rock-salt MgSe (Fm-3m)
functional: r²SCAN+rVV10
hydrogenic donor ionization energy ED: 19.0 meV
hydrogenic donor radius: 22.8 Å
static relative permittivity εr screening a point charge: 16.3

stannite Cu2BeSnS4
functional: r2SCAN
hydrogenic donor ionization energy ED: 19.3 meV
hydrogenic donor radius: 32.7 Å
static relative permittivity εr screening a point charge: 11.4

Na2AgAlP2 (No. 72)
functional: r²SCAN+rVV10
hydrogenic donor ionization energy ED: 16.3 meV
hydrogenic donor radius: 33.3 Å
static relative permittivity εr screening a point charge: 13.3

chalcopyrite CuBSe2
functional: r2SCAN
hydrogenic donor ionization energy ED: 63.5 meV
hydrogenic donor radius: 11.4 Å
static relative permittivity εr screening a point charge: 9.9